DFT results

YIrGa (Pnma, orthorhombic), treated as non-magnetic
functional: r2SCAN meta-GGA
formation enthalpy: -0.93 eV/atom

Li3OF (R3c, rhombohedral)
functional: r2SCAN meta-GGA
formation enthalpy: -2.38 eV/atom

β-Ni2As2O7 (C2/m, monoclinic)
functional: r2SCAN meta-GGA
formation enthalpy: -1.28 eV/atom

As2Se2S (Cc, monoclinic)
functional: HSE06+D3
formation enthalpy: -0.08 eV/atom